| compound | case | method | remark | initial-state O 1s binding-energy shift (relative to its element's mean in the defect-free film) [eV] | initial-state O 1s binding-energy shift (relative to the same atom without the defect) [eV] |
|---|---|---|---|---|---|
| amorphous 4:1:1 indium-gallium-zinc oxide | O atom (bonded to 2 In, 1 Ga and 1 Zn; 3.46 Å from the defect) at an O vacancy (charge +2; the missing O was bonded to 2 In and 1 Ga; nearest metals In at 2.3 Å, Ga at 2.6 Å, In at 2.8 Å, Zn at 3.0 Å and In at 3.8 Å) | r²SCAN | not checked against measurements; a learned potential made the glass; without the cell's charged background, about 0.2 eV higher per unit of positive charge; with the core hole its sign may differ | 0.37 | 0.17 |
| amorphous 5:1:6 indium-gallium-zinc oxide | O atom (bonded to 2 In, 1 Ga and 1 Zn; 3.96 Å from the defect) at interstitial H (charge -1; as H on metal; nearest metals In at 1.8 Å, In at 1.9 Å, In at 2.8 Å, Ga at 3.1 Å and In at 3.5 Å) | r²SCAN | not checked against measurements; a learned potential made the glass; usually not the lowest form at this charge; includes a lasting rearrangement of the glass; without the cell's charged background, about 0.2 eV higher per unit of positive charge; with the core hole its sign may differ | 0.36 | -0.03 |
| a-GaZnO (Ga:Zn = 1:1) | O atom (bonded to 2 Ga and 1 Zn; 2.52 Å from the defect) at interstitial H (charge -1; as H on metal; nearest metals Zn at 1.6 Å, Zn at 1.7 Å, Ga at 3.2 Å, Ga at 3.2 Å and Ga at 3.5 Å) | r²SCAN | not checked against measurements; a learned potential made the glass; usually not the lowest form at this charge; includes a lasting rearrangement of the glass; without the cell's charged background, about 0.2 eV higher per unit of positive charge; with the core hole its sign may differ | -0.65 | -0.12 |
| a-InZnO (In:Zn = 2:1) | O atom (bonded to 2 In and 2 Zn; 3.32 Å from the defect) at an O vacancy (charge +2; the missing O was bonded to 4 In; nearest metals In at 2.1 Å, In at 2.3 Å, In at 2.5 Å, In at 2.6 Å and In at 3.3 Å) | r²SCAN | not checked against measurements; a learned potential made the glass; without the cell's charged background, about 0.2 eV higher per unit of positive charge; with the core hole its sign may differ | -0.20 | 0.16 |